Ag4 Pd5 (space group I4/mmm), neutral Ag vacancy defect, 27-atom cell by HSE06 hybrid DFT -> density of states within about 0.4 eV of the Fermi level 0.413 states/eV per atom
Nb1 Pt2 S2 Se1 Te3 (space group Cm) by r2SCAN+rVV10 -> volume 24.5 Å³/atom
Mg1 Mo1 Zr2 (space group P4/mmm), (110) surface, 7.2 Å film by r2SCAN meta-GGA -> work function 4.08 eV
Al1 As4 Ga1 Sr3 (space group Cm) by PET-OMat-S (machine-learned potential) -> bulk modulus 35 GPa